Simulation summary

formula, symmetry, case, theory, result
Cd3Zn4Te7, Cm, -, BEEF-vdW, hole mass (harmonic mean over directions) 0.187 m_e
Pb4STe3, #166, +1.5% biaxial strain in the (0001) plane, r2SCAN, strain normal to the (0001) plane -1.556 %
P3Cl14Br, #87, -1% uniaxial strain along [110], r2SCAN, volume 26.4 Å³ per atom
Ba2SrFeSe6, #87, -, PBEsol, net moment 0.39 μB per atom
Cd4SSe2Te, I-42m, -, PBEsol, lowest optical phonon at the zone centre (negative if imaginary) 40.52 cm⁻¹
CuCoSn4, #97, -, PET-OMat-S (machine-learned potential), shear modulus (Hill average) 34.32 GPa; Young's modulus (Hill average) 88.33 GPa; elastic constant C11 121.7 GPa; elastic constant C12 32.87 GPa; elastic constant C13 45.92 GPa; elastic constant C33 130.8 GPa
NbCo6Mo, #123, -, SevenNet-l3i5 (machine-learned potential), energy of formation -0.09 eV per atom
Sn4S3Te, #15, -, PBEsol, computed band gap 0.00 eV